First-principles data

migration of the complex of substitutional Ag and a vacancy on Ru sites along the Σ3 (111) symmetric tilt grain boundary about [1-10] in CsCl-structured RuAl by GGA-PBEsol (remark: not checked against measurements) => segregation energy of the defect from the RuAl lattice interior (negative = trapped at the boundary) -1.27 eV
diffusion of the interstitial C along the coincidence interface of RuAl(110) with N-terminated TiN(111), matched at 13:21 surface cells, rotated by 11.3°, TiN strained by 1.7% and -1.2% by RPBE (remark: the same calculation in r2SCAN missed its lab check; an idealized interface) => segregation energy of the defect from the RuAl lattice interior (negative = trapped at the boundary) -0.29 eV